Simulation summary

[DFT-r2SCAN] β-Ga2O3 (space group C2/m), Be on Ga's site next to interstitial Li, charge 0, on the Ga site with 4 O at 1.84 to 1.87 Å (remark: such values missed their lab check): O 1s binding energy shift relative to defect-free bulk in the initial-state approximation (single atom 4.6 Å from the defect centre) = -0.20 eV
[DFT-r2SCAN] ordered Hf₀.₅Zr₀.₅O₂ (space group Pc), N_O–Sr_Hf, polar orthorhombic phase, Hf and Zr in alternate (001) planes, charge +1, on the O site with 2 Hf at 2.04 to 2.13 Å and 1 Zr at 2.17 Å (remark: such values missed their lab check): O 1s binding energy shift relative to defect-free bulk in the initial-state approximation (single atom 1.9 Å from the defect centre) = 2.26 eV, O 1s binding energy shift relative to defect-free bulk in the initial-state approximation (single atom 2.6 Å from the defect centre) = 2.49 eV, initial-state O 1s ΔBE referenced to the defect-free host (1 atom, distance to defect center 2.8 Å, algebraic minimum over 2 nonequivalent sites at that distance) = -0.29 eV, initial-state O 1s core-level shift (CLS, binding-energy scale) from pristine bulk for one atom in the shell 2.8 Å from the defect center, higher in value of the shell's 2 site classes = 0.34 eV, O 1s binding energy shift relative to defect-free bulk in the initial-state approximation (single atom 2.9 Å from the defect centre) = 0.38 eV, O 1s binding energy shift relative to defect-free bulk in the initial-state approximation (single atom 3.0 Å from the defect centre) = -0.16 eV
[DFT-r2SCAN] m-hafnium oxide, Si_Hf–Zr_Hf, charge 0 (remark: such values missed their lab check): O 1s binding energy shift relative to defect-free bulk in the initial-state approximation (single atom 3.0 Å from the defect centre) = -0.71 eV, initial-state O 1s ΔBE referenced to the defect-free host (1 atom, distance to defect center 3.1 Å, algebraic minimum over 2 nonequivalent sites at that distance) = -0.70 eV, initial-state O 1s core-level shift (CLS, binding-energy scale) from pristine bulk for one atom in the shell 3.1 Å from the defect center, higher in value of the shell's 2 site classes = 0.04 eV, O 1s binding energy shift relative to defect-free bulk in the initial-state approximation (single atom 3.2 Å from the defect centre) = -0.11 eV, O 1s binding energy shift relative to defect-free bulk in the initial-state approximation (single atom 3.3 Å from the defect centre) = 0.55 eV, O 1s binding energy shift relative to defect-free bulk in the initial-state approximation (single atom 3.9 Å from the defect centre) = 0.00 eV
[DFT-r2SCAN] α-alumina (space group R-3c), C_Al–Ge_Al, charge 0 (remark: such values missed their lab check): O 1s BE(defective) − BE(pristine), initial state only, 3-atom mean for the lower-valued of 2 kinds of site at 1.9 Å from the defect centre = -0.38 eV, average initial-state O 1s core-level shift (CLS, binding-energy scale) from pristine bulk for 3 atoms in the shell 1.9 Å from the defect center, higher in value of the shell's 2 environments = 1.21 eV, initial-state O 1s BE shift vs. the perfect crystal (avg. of 3 atoms, 3.6 Å from defect center) = 0.26 eV, initial-state O 1s BE shift vs. the perfect crystal (avg. of 3 atoms, 3.9 Å from defect center) = -0.10 eV, initial-state O 1s BE shift vs. the perfect crystal (avg. of 2 atoms, 5.7 Å from defect center) = -0.33 eV